Within r2SCAN+U, tetragonal AsO8V3 in P-421m is found to have a ρ_calc of 5.07 g cm⁻³, a formation energy ΔEcp relative to the most competing phases of 5 meV atom⁻¹ and a density of states at the Fermi level of 0.17 per eV per atom.